Simulation summary

Calculations on monoclinic VTa3C2Si2 (space group Pm, #6) with DFT (r2SCAN) (remark: doubtful: the average over energy may be far from the value at the Fermi level itself, and can even change the other way) yield an electronic density of states near the Fermi level (within about 0.2 eV) of 0.472 states/eV per atom.
With DFT-LDA, we obtain for RhPt5 (space group P2/m) an electronic density of states near the Fermi level (within about 0.4 eV) of 1.523 states/eV per atom.
Calculations on tetragonal Pt4Se3S (space group I-42m, #121) with DFT (PBEsol) (remark: doubtful: the cell and its end members may not have kept one structure) yield an enthalpy of mixing ΔH_mix from the P42/mmc end members PtS and PtSe of 14.89 meV per atom.
Calculations on LaZrCu2Ga2 (space group P-6m2) with hybrid DFT (HSE06) yield an enthalpy of formation of -0.5 eV per atom.
Calculations on orthorhombic Si3CSn2 (space group Imm2, #44) with PET-OMAD-S (machine-learned potential) yield a lowest Γ-point phonon frequency excluding acoustic modes (imaginary reported as negative) of 53.90 cm^-1.
Calculations on orthorhombic Sn2ScLa2 (space group Immm, #71) with hybrid DFT (HSE06) yield a computed bandgap energy of 0.0 eV.
With AM05, we obtain for Cs2KMoCl6 (space group Fm-3m) a computed bandgap energy of 1.3 eV.
With r2SCAN+rVV10, we obtain for trigonal ZnCdTe2 (space group P3m1, #156) (lattice parameters set to PbZnTe2 values) (remark: without LO-TO splitting) a highest Γ-point phonon frequency of 205 cm^-1.
Calculations on tetragonal ReK2RbO4 (space group I-4, #82) (under an applied pressure of 15 GPa) with GW (G₀W₀@r2SCAN) yield a computed bandgap energy of 5.0 eV.
With MACE-MPA-0 (machine-learned potential), we obtain for tetragonal HfSr2S4 (space group I4/mmm, #139) an enthalpy of formation of -1.8 eV per atom.
With GFN1-xTB (tight binding), we obtain for cubic Ir7Ru (space group Fm-3m, #225) (remark: without LO-TO splitting) a highest Γ-point phonon frequency of 126 cm^-1.
Calculations on Ba4SbI4Cl (space group Immm) with hybrid DFT (HSE06) yield a computed bandgap energy of 1.9 eV.